Task: estimate the rev-vdW-DF2 result for bulk solid SiF₄ (I4̄3m molecular crystal, 1 f.u. per primitive unit cell, hypothetical packing using the Ge analogue as template).
Answer: dens. 2.158 g/cm3, lattice constant 5.431 Å and lowest optic mode frequency at the Brillouin-zone centre 104 cm⁻¹

Task: estimate the r2SCAN+rVV10 result for Ga-doped wurtzite ZnO with Ga on 8.33% of cation sites and charge-compensating vacancies on 4.17% of cation sites (stress-free, Zn₄₂Ga₄O₄₈ SQS supercell, one configuration).
Answer: crystallographic density 5.631 g/cm3, effective frequency of polar phonons polarized perpendicular to c 396 cm⁻¹ and effective polar phonon frequency (∥ c) 360 cm⁻¹